{"compound": "Th3P4-type Th3As4", "system": "carriers: electrons", "method": "a thermal average over PBEsol's bands (fitted to HSE06's, with spin-orbit coupling)", "electrons' conductivity mass [mₑ]": 0.32}